DFT results

At the DFT (r2SCAN) level, AgCu4Zr(100) (F-43m, no. 216) (top layer Ag, then 2 Cu and, on the other side, top layer 2 Cu, then Zr) shows an average surface energy of 1.78 J/m² and a mean tensile surface stress averaged over in-plane directions of 1.8 N/m.
At the DFT (r2SCAN) level, double perovskite CaSr2TeO6(10-1) (top layer O, then O) shows an energy of filled surface states above the top of the valence band of 0.54 eV, an E_CBM − ESS (lowest unoccupied surface state) of 0.71 eV and a half the trace of the surface stress tensor (tensile positive) of 0.3 N/m.
According to hybrid DFT (HSE06), a pair made of carbon on the aluminum site and carbon on the aluminum site in alpha-Al2O3 (R-3c, no. 167) has a binding energy (energy cost of separating the pair) for C_Al^{2+} + C_Al^{2+} ⇌ (C_Al-C_Al)^{4+} of 0.56 eV, a binding energy (energy cost of separating the pair) for C_Al^{+} + C_Al^{2+} ⇌ (C_Al-C_Al)^{3+} of 1.10 eV, a binding energy (energy cost of separating the pair) for C_Al^{+} + C_Al^{+} ⇌ (C_Al-C_Al)^{2+} of 1.45 eV and a binding energy (energy cost of separating the pair) for C_Al^{-} + C_Al^{-} ⇌ (C_Al-C_Al)^{2-} of 4.61 eV.
According to DFT (r2SCAN), Sc3Se (Cmcm, no. 63) has a nearest-neighbour Sc–Se distance of 2.75 Å.